Computed values

According to DFT-r2SCAN, a Ga atom (bonded to 4 O; 3.17 Å from the defect) at interstitial H (charge +1; as a hydroxyl; nearest metals Ga at 2.3 Å, Ga at 2.6 Å, In at 2.7 Å, Zn at 3.0 Å and Ga at 3.2 Å) in amorphous In-Ga-Zn-O (In:Ga:Zn = 1:4:1) (remark: not checked against measurements; a learned potential made the glass; without the cell's charged background, about 0.2 eV higher per unit of positive charge; with the core hole its sign may differ) has an initial-state contribution to the Ga 1s binding energy shift from the average over Ga atoms in the defect-free film of 0.18 eV and an initial-state Ga 1s core-level binding energy shift relative to the same atom in the defect-free structure of 0.10 eV.